Simulation summary

amorphous InGaZnO4 with a low mass density of 5.24 g cm⁻³, O atom (neighbours Ga at 1.84 Å (which has 4 O), Ga at 1.89 Å (4 O), Zn at 2.01 Å (5 O); 2.53 Å from the defect) at an O vacancy holding one H (charge -1; as H on metal; the missing O was bonded to 2 In and 1 Ga; nearest metals In at 1.6 Å, In at 2.0 Å, In at 2.9 Å, In at 3.5 Å and Ga at 3.5 Å); r²SCAN (remark: not checked against measurements; a learned potential made the glass; metals trap two of the electrons, and in HSE06 such forms are almost never as stable as charge +1; without the cell's charged background, about 0.2 eV higher per unit of positive charge; with the core hole its sign may differ); initial-state ΔBE(O 1s) vs. the O mean in the defect-free film: 0.06 eV; O 1s binding energy shift in the initial-state approximation, relative to the same atom without the defect: -0.81 eV